Computed values

Zr$_\text{Hf}$ in monoclinic HfO$_2$ (charge -1, spin 1/2, about C1 symmetry, nucleus: O with 3 Hf at 2.12 to 2.24 Å and 1 Zr at 2.25 Å, 2.25 Å from the atom with the most spin) was studied in HSE, where its isotropic hyperfine parameter a for ¹⁷O equals 0.61 MHz, its anisotropic part b of the ¹⁷O hyperfine interaction (A∥ = a$_{iso}$ + 2b) equals -5.84 MHz, its spin density integrated over the atom's Voronoi cell equals 0.072 electrons and its PAW-sphere p spin population of the atom equals 0.014 electrons.